Q: What does GGA-PBEsol give for wurtzite SiC?
A: The relative total energy (R3m phase taken as zero) is 4.26 meV per atom.